K3U4O12 (potassium uranium oxide) (P4mm) | r2SCAN+U | net spin moment 0.00 Bohr magnetons per atom
Tl3NiO6 (thallium nickel oxide) (Cmc21) | r2SCAN+U | net spin moment 0.00 Bohr magnetons per atom